Relaxed structures from a DFT study of an O vacancy near the interface of SiO2 on Si(111)

They can include metastable forms and reference structures, such as a clean host or a free molecule. Learned potentials proposed many of the starting structures, and made any amorphous part.

A periodic cell (H6O84Si182, charge +2), relaxed in r2SCAN:
272
Lattice="11.5491 0 0 0 13.3358 0 -0.2515 0.7446 30.4363" pbc="T T T"
Si 9.576 3.671 0.57
Si 7.59 0.259 0.697
Si 11.444 0.314 0.685
Si 3.769 6.962 0.748
Si 1.861 10.298 0.714
Si 9.604 10.287 0.701
Si 5.629 10.359 0.75
Si 3.781 0.419 0.768
Si 1.957 3.484 0.751
Si 5.677 3.617 0.811
Si 0.033 6.918 0.758
Si 7.613 6.864 0.801
Si 7.606 9.174 1.348
Si 7.663 2.515 1.401
Si 1.851 12.545 1.42
Si 11.467 2.531 1.45
Si 1.907 5.746 1.494
Si 9.604 5.841 1.49
Si 3.756 9.179 1.532
Si 11.506 9.158 1.498
Si 9.538 12.509 1.465
Si 5.663 12.557 1.535
Si 5.666 5.833 1.569
Si 3.822 2.522 1.749
Si 7.647 2.497 3.792
Si 11.469 2.507 3.825
Si 9.577 5.823 3.846
Si 7.618 9.165 3.754
Si 11.479 9.155 3.847
Si 1.845 12.514 3.8
Si 9.542 12.5 3.824
Si 1.875 5.789 3.857
Si 5.687 5.834 3.906
Si 3.769 9.166 3.876
Si 5.68 12.516 3.88
Si 3.79 2.501 4.039
Si 9.55 1.384 4.612
Si 7.637 4.714 4.607
Si 11.484 4.71 4.644
Si 1.847 8.027 4.619
Si 5.708 8.069 4.628
Si 9.534 8.057 4.599
Si 3.749 11.397 4.637
Si 7.615 11.375 4.593
Si 11.472 11.39 4.599
Si 1.822 1.375 4.655
Si 5.741 1.387 4.676
Si 3.779 4.731 4.724
Si 1.824 1.363 7.011
Si 5.719 1.368 7.018
Si 9.543 1.373 6.974
Si 7.631 4.71 6.965
Si 11.476 4.705 6.995
Si 1.845 8.03 6.971
Si 9.537 8.044 6.969
Si 5.704 8.055 6.986
Si 3.756 11.381 6.995
Si 7.621 11.364 6.958
Si 11.463 11.379 6.959
Si 3.773 4.715 7.051
Si 1.824 10.253 7.747
Si 7.631 0.241 7.767
Si 11.446 0.249 7.781
Si 3.767 0.266 7.783
Si 1.838 3.588 7.787
Si 5.715 3.597 7.768
Si 9.542 3.596 7.756
Si 3.772 6.943 7.774
Si 7.616 6.928 7.767
Si 11.466 6.932 7.757
Si 5.691 10.274 7.764
Si 9.543 10.264 7.757
Si 3.76 0.256 10.149
Si 1.838 3.581 10.137
Si 5.717 3.584 10.111
Si 9.539 3.592 10.107
Si -0.075 6.924 10.116
Si 3.767 6.923 10.12
Si 7.611 6.92 10.13
Si 1.814 10.237 10.101
Si 5.689 10.262 10.123
Si 9.542 10.259 10.122
Si 7.617 13.568 10.118
Si 11.437 13.574 10.139
Si 3.787 2.499 10.893
Si 7.631 2.451 10.886
Si 11.443 2.47 10.89
Si 1.847 5.804 10.909
Si 5.676 5.795 10.904
Si 9.549 5.819 10.886
Si 3.748 9.148 10.869
Si 7.619 9.149 10.898
Si 11.444 9.132 10.933
Si 1.818 12.45 10.883
Si 5.688 12.476 10.925
Si 9.513 12.467 10.952
Si 7.641 2.437 13.235
Si -0.106 2.461 13.236
Si 3.801 2.512 13.242
Si 9.563 5.817 13.235
Si 3.737 9.137 13.208
Si 1.801 12.425 13.23
Si 1.855 5.792 13.271
Si 5.664 5.773 13.261
Si 7.62 9.137 13.255
Si 11.427 9.117 13.308
Si 5.677 12.468 13.29
Si 9.482 12.467 13.324
Si 1.864 1.349 13.846
Si 7.64 4.674 13.917
Si 5.671 8.023 13.923
Si 5.701 1.375 14.039
Si -0.079 4.678 14.021
Si 1.838 8.015 14.034
Si 3.737 11.339 14.015
Si 9.543 1.36 14.122
Si 9.493 8.003 14.129
Si 7.563 11.322 14.138
Si 11.397 11.347 14.068
Si 3.746 4.699 14.174
Si 1.897 1.314 16.13
Si 7.663 4.635 16.228
Si 5.66 8.008 16.236
Si 5.701 1.366 16.394
Si -0.056 4.675 16.37
Si 1.844 8.012 16.386
Si 3.693 11.321 16.361
Si 11.325 11.329 16.433
Si 9.564 1.365 16.523
Si 9.46 7.94 16.534
Si 7.504 11.276 16.541
Si 3.738 4.686 16.62
Si 3.765 13.554 17.043
Si 5.776 3.607 17.141
Si 7.441 6.781 17.111
Si 1.722 10.247 17.09
Si 0.033 13.584 17.059
Si 1.772 3.417 17.157
Si 9.571 3.643 17.224
Si -0.068 6.892 17.162
Si 5.513 10.124 17.231
Si 7.585 13.549 17.17
Si 3.809 7.005 17.25
Si 9.425 10.155 17.332
H 3.716 13.57 18.524
O 0.51 13.738 18.649
O 1.469 2.968 18.747
O 6.944 6.478 18.699
O 1.599 10.285 18.732
O 6.141 3.852 18.764
O 7.423 13.559 18.823
O 9.653 3.881 18.878
O 4.075 7.407 18.871
O 5.218 9.823 18.87
O 9.384 10.029 19.012
Si 1.147 1.591 19.532
Si 0.135 6.789 19.485
Si 6.582 5.165 19.587
Si 4.456 8.705 19.77
H 1.166 5.807 19.897
O 10.217 6.256 20.052
O 0.554 8.251 20.123
Si 1.564 9.527 20.141
Si 9.492 4.801 20.201
Si 8.04 13.159 20.228
O 2.487 1.064 20.274
O 9.577 13.603 20.348
O 7.895 4.926 20.509
O 3.102 9.164 20.515
Si 8.828 10.268 20.496
O 7.843 11.566 20.535
O 5.324 5.468 20.601
O 0.093 1.835 20.733
O 5.448 8.432 21.084
O 8.004 8.95 21.077
O 1.077 10.592 21.248
O 7.327 0.7 21.379
O 4.768 1.233 21.413
Si 10.627 0.807 21.451
O 10.108 4.119 21.513
O 10.014 10.536 21.544
Si 3.182 1.413 21.663
Si 6.802 8.302 21.897
O 11.352 12.813 22.008
Si -0.158 11.199 22.064
O 2.899 2.932 22.166
Si 5.225 5.629 22.178
Si 6.041 0.843 22.273
O 6.636 6.606 22.462
O 1.431 6.841 22.597
O 10.014 1.738 22.652
Si 10.483 3.3 22.83
O 3.985 6.46 22.773
H 0.682 7.334 22.937
O 5.774 12.663 22.915
O 2.712 13.749 22.861
O 5.529 4.276 22.97
O 0.503 3.367 23.11
O 6.286 1.815 23.523
Si 2.045 3.366 23.487
O 7.059 8.584 23.532
Si 2.575 6.343 23.621
O 0.011 10.782 23.604
O 2.501 4.793 24.021
Si 6.024 3.285 24.148
O 9.833 4.024 24.121
Si 7.05 7.017 24.096
Si 6.027 11.933 24.258
Si 2.29 0.704 24.407
O 8.401 6.255 24.502
O 2.345 2.289 24.657
O 0.8 13.541 24.681
O 7.374 3.849 24.795
O 4.849 11.128 24.88
H 9.909 13.04 24.885
Si 8.72 4.703 25.038
O 5.812 6.549 25.005
O 2.431 7.119 25.037
Si 0.734 10.548 25.008
O 2.328 10.868 24.987
O 7.408 12.01 24.977
O 4.921 3.143 25.303
O 0.628 8.983 25.316
O 3.372 13.265 25.354
Si 3.495 11.688 25.685
Si 11.148 13.041 25.657
Si 1.526 7.912 26.127
O 0.059 11.533 26.096
O 9.132 4.724 26.59
Si 5.786 6.296 26.65
Si 7.657 12.087 26.639
Si 5.074 3.349 26.911
O 9.022 11.313 26.931
O 10.986 13.988 26.934
O 0.41 7.108 26.995
O 7.094 7.137 27.045
O 7.687 13.642 26.96
O 5.899 4.749 27.064
O 2.536 8.621 27.175
O 3.784 11.483 27.244
O 4.422 6.843 27.257
O 6.385 11.37 27.275
O 5.887 2.111 27.532
O 3.643 3.417 27.612
O 10.92 3.171 27.744
O 10.701 9.372 27.804
O 1.587 1.831 27.884
O 8.4 2.601 27.903
Si 9.45 3.811 27.912
Si 7.286 1.477 28.014
Si -0.012 1.699 28.03
O 9.495 7.079 28.036
Si 3.82 8.124 28.032
O 4.963 9.269 27.983
Si 10.954 7.775 28.093
Si 9.397 10.275 28.134
Si 5.065 10.873 28.06
O 8.12 9.277 28.238
Si 8.006 7.664 28.263
Si 2.694 2.687 28.702
O 9.328 4.562 29.336
O 7.202 0.849 29.48
O 11.099 1.128 29.468
O 3.435 7.735 29.525
O 9.525 11.129 29.479
O 3.532 1.616 29.594
O 1.966 3.846 29.58
O 7.273 7.231 29.613
O 0.022 7.593 29.554
O 5.12 11.376 29.559
H 1.625 10.979 29.656
H 5.27 4.366 29.762

A periodic cell (H6O84Si182, charge +2), relaxed in r2SCAN:
272
Lattice="11.5491 0 0 0 13.3358 0 -0.2515 0.7446 30.4363" pbc="T T T"
Si 9.511 3.595 0.528
Si 7.579 0.176 0.588
Si 5.6 10.33 0.597
Si 9.588 10.263 0.603
Si 11.439 0.28 0.665
Si 1.928 3.443 0.74
Si 0.009 6.877 0.694
Si 3.725 6.913 0.712
Si 1.839 10.271 0.679
Si 3.757 0.384 0.766
Si 5.655 3.591 0.796
Si 7.6 6.832 0.791
Si 7.593 9.162 1.284
Si 7.627 2.439 1.37
Si 11.439 2.502 1.439
Si 11.486 9.126 1.448
Si 1.841 12.509 1.433
Si 9.534 12.473 1.432
Si 1.881 5.712 1.492
Si 9.598 5.787 1.455
Si 3.756 9.152 1.464
Si 5.66 12.507 1.478
Si 5.65 5.812 1.558
Si 3.813 2.499 1.746
Si 7.608 9.158 3.698
Si 7.627 2.463 3.76
Si 11.452 2.493 3.809
Si 1.854 5.776 3.845
Si 9.568 5.798 3.809
Si 11.464 9.139 3.801
Si 3.768 9.154 3.817
Si 1.835 12.495 3.8
Si 5.676 12.49 3.831
Si 9.533 12.482 3.791
Si 5.672 5.823 3.887
Si 3.775 2.488 4.03
Si 9.542 1.368 4.603
Si 7.632 4.694 4.583
Si 11.476 4.698 4.644
Si 1.848 8.026 4.593
Si 9.525 8.044 4.57
Si 5.71 8.067 4.605
Si 3.754 11.38 4.622
Si 7.616 11.36 4.579
Si 11.465 11.372 4.591
Si 1.813 1.364 4.656
Si 5.735 1.362 4.662
Si 3.773 4.726 4.72
Si 7.629 4.713 6.945
Si 1.847 8.04 6.95
Si 9.535 8.048 6.946
Si 7.622 11.366 6.947
Si 1.82 1.367 7.01
Si 5.715 1.367 7.007
Si 9.54 1.375 6.965
Si 3.772 4.724 7.043
Si 11.473 4.712 6.989
Si 5.706 8.063 6.965
Si 3.76 11.382 6.983
Si 11.46 11.377 6.953
Si 7.636 0.246 7.771
Si 3.771 0.272 7.788
Si 11.449 0.253 7.788
Si 1.844 3.601 7.791
Si 5.721 3.605 7.764
Si 9.546 3.604 7.755
Si 7.622 6.938 7.764
Si 11.474 6.948 7.754
Si 3.781 6.959 7.772
Si 1.832 10.261 7.754
Si 5.7 10.281 7.771
Si 9.548 10.267 7.764
Si 7.624 0.254 10.122
Si 11.444 0.259 10.146
Si 1.847 3.612 10.136
Si 5.726 3.614 10.108
Si 9.547 3.62 10.104
Si 7.62 6.949 10.134
Si -0.063 6.954 10.116
Si 3.78 6.952 10.12
Si 1.824 10.259 10.111
Si 5.7 10.283 10.13
Si 9.55 10.277 10.134
Si 3.766 0.28 10.155
Si -0.088 2.501 10.895
Si 3.801 2.535 10.902
Si 7.647 2.483 10.891
Si 1.867 5.84 10.926
Si 5.694 5.828 10.925
Si 9.567 5.852 10.897
Si 3.767 9.176 10.895
Si 7.632 9.179 10.933
Si 1.832 12.476 10.907
Si 5.701 12.501 10.942
Si -0.087 9.16 10.966
Si 9.525 12.492 10.973
Si -0.081 2.513 13.236
Si 7.66 2.485 13.234
Si 3.814 2.572 13.249
Si 9.586 5.867 13.246
Si 3.76 9.177 13.236
Si 1.881 5.843 13.29
Si 5.687 5.824 13.288
Si -0.1 9.154 13.349
Si 7.636 9.19 13.298
Si 1.816 12.463 13.256
Si 5.692 12.509 13.305
Si 9.493 12.508 13.345
Si 1.891 1.397 13.864
Si 7.675 4.723 13.946
Si 5.721 1.429 14.035
Si -0.048 4.732 14.043
Si 5.697 8.073 13.989
Si 9.577 1.416 14.122
Si 1.878 8.061 14.097
Si 3.763 11.382 14.057
Si 11.417 11.394 14.116
Si 3.777 4.761 14.22
Si 9.515 8.049 14.177
Si 7.58 11.385 14.203
Si 1.928 1.378 16.145
Si 7.705 4.687 16.253
Si 5.696 8.081 16.309
Si 5.712 1.441 16.372
Si -0.014 4.755 16.389
Si 3.72 11.371 16.404
Si 9.602 1.447 16.504
Si 1.892 8.069 16.457
Si 11.329 11.387 16.479
Si 9.48 7.993 16.581
Si 7.515 11.381 16.616
Si 3.781 4.778 16.674
Si 1.745 10.316 17.142
Si 3.805 13.617 17.057
Si 0.067 13.656 17.084
Si 1.826 3.491 17.182
Si 5.823 3.669 17.171
Si 7.469 6.821 17.185
Si -0.028 6.966 17.214
Si 7.621 13.692 17.192
Si 9.636 3.715 17.269
Si 5.55 10.198 17.336
Si 3.882 7.106 17.403
Si 9.423 10.215 17.398
H 3.773 13.654 18.536
O 0.517 0.509 18.658
O 6.951 6.478 18.729
O 7.468 0.597 18.807
O 1.529 3.037 18.75
O 6.206 3.874 18.765
O 1.611 10.363 18.766
O 9.761 3.933 18.903
O 4.194 7.509 18.994
O 5.266 9.912 18.952
O 9.326 10.052 19.041
Si 0.178 6.861 19.548
Si 1.196 1.671 19.567
Si 6.602 5.175 19.664
H 1.231 5.885 19.908
Si 4.554 8.811 19.953
O 10.262 6.308 20.062
O 0.587 8.333 20.148
O 2.534 1.082 20.238
Si 9.554 4.846 20.248
Si 1.594 9.615 20.195
Si 8.057 13.447 20.219
O 7.869 11.844 20.309
O 9.615 13.82 20.335
O 7.959 4.912 20.493
O 3.121 9.252 20.548
Si 8.792 10.527 20.504
O 5.326 5.381 20.639
O 0.156 1.963 20.755
O 5.486 8.672 21.291
O 7.908 9.439 21.294
O 1.112 10.697 21.275
O 7.322 0.883 21.405
O 10.052 10.839 21.431
Si 10.672 0.939 21.467
O 4.771 1.24 21.475
O 10.193 4.204 21.561
Si 3.188 1.397 21.674
O -0.111 12.963 21.999
O 2.788 2.9 22.141
Si -0.121 11.35 22.066
Si 6.03 0.747 22.344
Si 5.217 5.457 22.254
Si 6.627 9.329 22.304
O 1.391 6.7 22.587
O 10.02 1.818 22.666
O 6.627 6.118 22.659
O 3.951 6.357 22.738
O 5.829 12.547 22.763
O 2.658 13.704 22.813
Si 10.488 3.366 22.9
O 5.236 3.99 22.942
H 0.599 7.085 22.968
O 0.489 3.39 23.247
Si 2.052 3.325 23.532
O 6.239 1.666 23.645
Si 2.575 6.262 23.61
O 7.028 8.403 23.61
O -0.038 10.852 23.586
Si 6.15 11.26 23.683
Si 6.973 6.845 24.042
Si 5.93 3.164 24.144
O 2.522 4.734 24.103
O 9.787 4.046 24.169
Si 2.318 0.633 24.384
O 4.853 10.973 24.622
O 2.399 2.217 24.653
O 7.284 3.833 24.694
O 8.352 6.238 24.654
O 7.355 11.657 24.744
O 0.807 13.531 24.692
O 2.322 10.831 24.859
H 9.911 13.021 24.883
Si 8.613 4.673 25.049
O 2.393 7.101 24.993
Si 0.74 10.549 24.96
O 5.744 6.467 25.057
O 0.597 8.983 25.275
O 3.408 13.174 25.273
O 4.91 3.072 25.385
Si 3.612 11.577 25.459
Si 11.158 13.006 25.644
Si 1.483 7.892 26.066
O 0.078 11.504 26.089
Si 7.545 11.877 26.343
O 8.991 4.575 26.62
Si 5.747 6.237 26.663
O 8.957 11.226 26.823
O 7.49 13.435 26.786
O 0.355 7.084 26.934
O 10.986 13.94 26.942
Si 5.118 3.303 26.959
O 5.933 4.701 27.135
O 7.008 7.13 27.101
O 6.396 11.099 27.149
O 3.816 11.331 27.053
O 2.484 8.549 27.163
O 4.362 6.726 27.304
O 5.923 2.073 27.616
O 3.69 3.4 27.688
O 8.504 2.294 27.813
O 10.916 3.141 27.773
O 10.652 9.335 27.778
Si 7.285 1.262 27.89
O 1.591 1.819 27.86
Si 9.381 3.638 27.872
Si 5.049 10.756 27.928
Si -0.006 1.665 28.002
O 9.458 7.018 28.037
Si 10.907 7.741 28.034
Si 3.748 8.024 28.021
O 4.889 9.159 28.089
Si 9.342 10.256 28.054
Si 7.973 7.622 28.263
O 8.108 9.231 28.323
Si 2.689 2.658 28.69
O 9.181 4.373 29.314
O 9.519 11.137 29.403
O 5.111 11.364 29.427
O 7.244 14 29.399
O 11.149 1.093 29.467
O -0.003 7.554 29.507
O 3.314 7.625 29.519
O 3.486 1.573 29.613
O 1.946 3.804 29.591
O 7.277 7.158 29.637
H 1.595 10.998 29.623
H 5.233 4.352 29.754

A periodic cell (H6O84Si182, charge +1, net moment 1 μB), relaxed in r2SCAN:
272
Lattice="11.5491 0 0 0 13.3358 0 -0.2515 0.7446 30.4363" pbc="T T T"
Si 9.563 3.662 0.566
Si 7.596 0.247 0.653
Si 11.447 0.306 0.682
Si 1.955 3.481 0.748
Si 0.032 6.925 0.746
Si 3.769 6.957 0.736
Si 1.856 10.296 0.711
Si 9.597 10.288 0.675
Si 5.61 10.362 0.706
Si 3.784 0.417 0.769
Si 5.673 3.616 0.813
Si 7.609 6.867 0.795
Si 7.594 9.181 1.324
Si 7.655 2.501 1.39
Si 11.462 2.527 1.443
Si 1.854 12.542 1.422
Si 1.903 5.746 1.484
Si 9.602 5.839 1.476
Si 3.753 9.175 1.52
Si 11.496 9.162 1.492
Si 9.536 12.505 1.455
Si 5.67 12.552 1.513
Si 5.665 5.833 1.57
Si 3.818 2.521 1.751
Si 7.613 9.167 3.735
Si 7.644 2.491 3.783
Si 11.467 2.505 3.819
Si 1.872 5.789 3.848
Si 9.576 5.822 3.834
Si 11.474 9.156 3.841
Si 1.845 12.512 3.8
Si 9.54 12.498 3.815
Si 5.685 5.834 3.904
Si 3.768 9.164 3.864
Si 5.683 12.514 3.863
Si 3.788 2.5 4.04
Si 9.547 1.381 4.607
Si 7.637 4.71 4.6
Si 11.482 4.709 4.638
Si 1.844 8.027 4.613
Si 5.707 8.07 4.622
Si 9.528 8.057 4.59
Si 3.752 11.395 4.63
Si 7.615 11.373 4.587
Si 11.469 11.39 4.597
Si 1.82 1.374 4.655
Si 5.739 1.382 4.672
Si 3.776 4.731 4.722
Si 1.823 1.362 7.012
Si 5.718 1.366 7.016
Si 9.542 1.372 6.971
Si 7.63 4.708 6.96
Si 11.475 4.705 6.991
Si 1.844 8.03 6.966
Si 9.534 8.044 6.963
Si 5.703 8.056 6.981
Si 3.758 11.381 6.99
Si 7.62 11.364 6.954
Si 11.462 11.378 6.957
Si 3.772 4.715 7.05
Si 1.824 10.253 7.745
Si 7.631 0.24 7.768
Si 11.445 0.248 7.784
Si 3.767 0.265 7.785
Si 1.837 3.589 7.789
Si 5.715 3.596 7.767
Si 9.542 3.595 7.755
Si 3.771 6.945 7.774
Si 7.614 6.928 7.765
Si 11.464 6.933 7.755
Si 5.691 10.274 7.766
Si 9.542 10.264 7.757
Si 1.837 3.581 10.14
Si 5.718 3.585 10.111
Si 9.538 3.592 10.106
Si -0.076 6.925 10.115
Si 3.767 6.925 10.12
Si 7.61 6.922 10.131
Si 1.815 10.238 10.1
Si 5.69 10.263 10.125
Si 9.542 10.259 10.125
Si 7.618 13.568 10.12
Si 11.437 13.574 10.142
Si 3.761 0.256 10.152
Si 3.788 2.501 10.898
Si 7.631 2.452 10.891
Si 11.442 2.47 10.896
Si 1.847 5.805 10.911
Si 5.676 5.796 10.908
Si 9.547 5.82 10.886
Si 3.749 9.149 10.873
Si 11.445 9.133 10.937
Si 7.619 9.151 10.905
Si 1.819 12.45 10.888
Si 5.69 12.476 10.933
Si 9.513 12.468 10.96
Si 7.643 2.437 13.242
Si -0.107 2.461 13.242
Si 3.803 2.515 13.248
Si 9.561 5.818 13.235
Si 3.739 9.138 13.213
Si 1.803 12.426 13.236
Si 1.855 5.794 13.274
Si 5.664 5.776 13.267
Si 7.621 9.142 13.265
Si 11.43 9.118 13.314
Si 5.682 12.47 13.301
Si 9.483 12.468 13.335
Si 1.865 1.351 13.851
Si 7.641 4.675 13.926
Si 5.672 8.025 13.934
Si 5.702 1.378 14.05
Si -0.081 4.681 14.022
Si 1.841 8.016 14.044
Si 3.74 11.34 14.023
Si 9.543 1.361 14.14
Si 9.495 8.002 14.132
Si 11.4 11.348 14.079
Si 3.746 4.703 14.183
Si 7.566 11.326 14.161
Si 1.899 1.317 16.134
Si 7.663 4.635 16.237
Si 5.664 8.013 16.248
Si 5.703 1.372 16.406
Si -0.059 4.681 16.369
Si 1.849 8.013 16.397
Si 3.699 11.322 16.369
Si 11.328 11.33 16.444
Si 9.564 1.366 16.545
Si 9.463 7.938 16.534
Si 3.737 4.694 16.633
Si 7.512 11.284 16.571
Si 3.767 13.556 17.049
Si 7.443 6.781 17.12
Si 1.727 10.249 17.098
Si 0.039 13.586 17.072
Si 1.767 3.423 17.157
Si 5.775 3.614 17.156
Si 9.573 3.646 17.238
Si -0.064 6.894 17.171
Si 7.581 13.559 17.209
Si 3.817 7.014 17.274
Si 5.519 10.128 17.25
Si 9.432 10.145 17.349
H 3.713 13.57 18.528
O 1.44 2.982 18.738
O 6.945 6.48 18.702
O 1.611 10.286 18.737
O 0.536 13.738 18.651
O 6.139 3.867 18.772
O 9.656 3.89 18.886
O 4.09 7.418 18.888
O 5.223 9.827 18.883
O 7.393 13.596 18.852
O 9.409 9.977 19.016
Si 1.154 1.603 19.541
Si 0.141 6.789 19.497
Si 6.579 5.176 19.607
Si 4.471 8.714 19.803
H 1.176 5.807 19.899
O 10.224 6.256 20.057
O 0.564 8.252 20.119
Si 9.495 4.804 20.218
Si 1.57 9.533 20.152
O 2.517 1.12 20.257
Si 8.009 13.154 20.258
O 9.546 13.623 20.349
O 7.899 4.934 20.515
O 3.105 9.167 20.524
Si 8.833 10.253 20.496
O 7.852 11.543 20.461
O 5.324 5.482 20.617
O 0.082 1.832 20.724
O 5.457 8.454 21.114
O 8.008 8.946 21.085
O 1.073 10.597 21.248
O 7.291 0.603 21.448
Si 10.612 0.808 21.447
O 4.785 1.274 21.453
O 10.109 4.123 21.527
O 10.017 10.537 21.538
Si 3.202 1.444 21.666
Si 6.808 8.352 21.953
O 11.343 12.814 21.987
Si -0.161 11.204 22.071
O 2.902 2.969 22.159
Si 5.222 5.653 22.198
Si 6.009 0.79 22.37
O 6.627 6.626 22.476
O 10.013 1.737 22.65
O 1.408 6.861 22.618
Si 10.489 3.291 22.841
O 3.967 6.478 22.772
O 2.654 13.781 22.824
O 5.525 4.313 23
H 0.689 7.387 22.975
O 0.508 3.364 23.108
O 5.625 12.73 23.064
O 6.352 1.877 23.503
Si 2.052 3.369 23.491
Si 2.564 6.355 23.631
O 7.14 8.556 23.58
O 0.012 10.792 23.606
Si 6.14 11.479 23.943
O 2.483 4.805 24.028
O 9.839 3.997 24.139
Si 7.083 6.992 24.108
Si 6.038 3.298 24.155
Si 2.297 0.698 24.394
O 8.439 6.239 24.508
O 2.363 2.29 24.651
O 0.789 13.573 24.672
O 7.37 3.878 24.833
O 4.888 11.034 24.866
O 7.382 11.9 24.907
H 9.904 13.049 24.883
O 5.837 6.527 25.009
O 2.426 7.129 25.048
Si 0.765 10.576 25.004
O 2.346 10.884 24.95
Si 8.735 4.692 25.054
O 4.933 3.155 25.312
O 0.636 9.008 25.318
O 3.376 13.255 25.311
Si 3.589 11.672 25.595
Si 11.148 13.051 25.646
Si 1.522 7.934 26.129
O 0.075 11.551 26.091
Si 7.607 12.06 26.506
O 9.157 4.719 26.605
Si 5.794 6.295 26.652
O 10.985 0.662 26.931
Si 5.088 3.348 26.917
O 8.997 11.332 26.905
O 7.651 13.622 26.88
O 0.395 7.13 26.99
O 7.102 7.136 27.048
O 5.9 4.755 27.094
O 4.428 6.855 27.245
O 2.527 8.621 27.194
O 3.79 11.487 27.191
O 6.411 11.361 27.308
O 5.901 2.124 27.56
O 3.653 3.417 27.62
O 10.94 3.174 27.783
O 10.677 9.392 27.791
O 1.595 1.824 27.891
O 8.434 2.551 27.862
Si 9.453 3.783 27.911
Si 7.302 1.433 27.957
Si -0.003 1.69 28.029
Si 3.826 8.133 28.027
O 4.959 9.277 28.004
Si 5.057 10.891 28.017
O 9.493 7.085 28.062
Si 10.942 7.804 28.085
Si 9.368 10.307 28.099
Si 8.002 7.677 28.266
O 8.111 9.285 28.253
Si 2.702 2.684 28.698
O 9.293 4.53 29.337
O 7.239 0.824 29.444
O 11.116 1.109 29.47
O 0.026 7.627 29.547
O 3.445 7.713 29.521
O 9.523 11.141 29.464
O 5.066 11.389 29.537
O 3.536 1.619 29.603
O 1.974 3.843 29.583
O 7.262 7.232 29.613
H 1.616 10.983 29.655
H 5.257 4.371 29.767
